Calculated properties

formula, symmetry, theory, E_f [eV atom⁻¹]
Mg2CoRhSi, Pmc2_1, r2SCAN, -0.40